DFT results

TASK run on O vacancy with 2 N in place of 2 O beside it near the interface of orthorhombic HfO2(100) on amorphous SiO2, 0.3 Å from interface 1, on the orthorhombic HfO₂ side (remark: one site in one model; includes a wider rearrangement of the stack; the same calculation in HSE06 missed its lab check) finished: trap level Et(+4/+3) referenced to EV of orthorhombic HfO₂ = 0.08 eV